When a Zn atom (bonded to 3 O and 1 H; to 4 O without the defect; 1.55 Å from the defect) at an O vacancy holding one H (charge +1; as H on metal; the missing O was bonded to 1 In and 2 Zn; nearest metals Zn at 1.5 Å, Zn at 1.6 Å, In at 2.5 Å, Ga at 2.9 Å and Zn at 3.4 Å) in amorphous InGaZnO4 of low density (5.53 g/cm³) is calculated with HSE06 on r²SCAN geometries (remark: such values missed their lab check; a learned potential made the glass), the quadrupole coupling C_Q of ⁶⁷Zn is -28.5 MHz.

When a Zn atom (bonded to 4 O; 3.62 Å from the defect) at an O vacancy (charge 0; the missing O was bonded to 1 In and 3 Zn; nearest metals Zn at 1.7 Å, Zn at 1.9 Å, In at 2.2 Å, Zn at 2.4 Å and Zn at 3.1 Å) in amorphous InZnO_x (In/Zn = 1/3) is calculated with HSE06 on r²SCAN geometries (remark: such values missed their lab check; a learned potential made the glass; it may ionize in a larger cell; the sign means little, as η is near 1), the quadrupole coupling C_Q of ⁶⁷Zn is -16.0 MHz.

We ran LAK on r²SCAN geometries on a Zn atom (bonded to 4 O at 1.91 to 2.22 Å) in In-Ga-Zn oxide (amorphous, 5:1:6 metal atomic ratio) (defect-free quenched configuration #1) (remark: such values missed their lab check; a learned potential made the glass) and found that its quadrupole coupling C_Q of ⁶⁷Zn is 27.7 MHz.

When a Zn atom (bonded to 4 O at 1.92 to 1.99 Å) in In-Ga-Zn oxide (amorphous, 2:1:1 metal atomic ratio) (defect-free quenched configuration #4) is calculated with LAK on r²SCAN geometries (remark: such values missed their lab check; a learned potential made the glass), the quadrupole coupling C_Q of ⁶⁷Zn is -4.9 MHz.

We ran r²SCAN on a Zn atom (bonded to 3 O; to 4 O without the defect; 2.12 Å from the defect) at an O vacancy (charge 0; the missing O was bonded to 2 Ga and 2 Zn; nearest metals Ga at 1.4 Å, Ga at 1.6 Å, Zn at 2.1 Å, Zn at 2.5 Å and Zn at 3.3 Å) in In-Ga-Zn oxide (amorphous, 1:3:6 metal atomic ratio) (remark: such values missed their lab check; a learned potential made the glass) and found that its quadrupole coupling C_Q of ⁶⁷Zn is 35.8 MHz and its field-gradient asymmetry η is 0.54.

When a Zn atom (bonded to 4 O at 1.91 to 2.04 Å) in In-Ga-Zn oxide (amorphous, 1:1:2 metal atomic ratio) (defect-free quenched configuration #5) is calculated with LAK on r²SCAN geometries (remark: such values missed their lab check; a learned potential made the glass), the quadrupole coupling C_Q of ⁶⁷Zn is -13.2 MHz.

We ran LAK on r²SCAN geometries on a Zn atom (bonded to 4 O; 3.64 Å from the defect) at an O vacancy holding one H (charge -1; as H on metal; the missing O was bonded to 1 In, 1 Ga and 2 Zn; nearest metals Ga at 1.5 Å, Zn at 1.9 Å, Zn at 2.6 Å, In at 2.7 Å and Ga at 3.6 Å) in In-Ga-Zn oxide (amorphous, 1:3:2 metal atomic ratio) (remark: such values missed their lab check; a learned potential made the glass; it may ionize in a larger cell; metals trap two of the electrons, and in HSE06 such forms are almost never as stable as charge +1) and found that its quadrupole coupling C_Q of ⁶⁷Zn is 40.9 MHz.

We ran LAK on r²SCAN geometries on a Zn atom (bonded to 4 O; 3.17 Å from the defect) at interstitial H (charge +1; as a hydroxyl; nearest metals Ga at 2.3 Å, Ga at 2.5 Å, Zn at 2.6 Å, In at 2.7 Å and Zn at 3.2 Å) in amorphous In-Ga-Zn oxide (In:Ga:Zn = 2:2:1) (remark: such values missed their lab check; a learned potential made the glass) and found that its quadrupole coupling C_Q of ⁶⁷Zn is 15.5 MHz.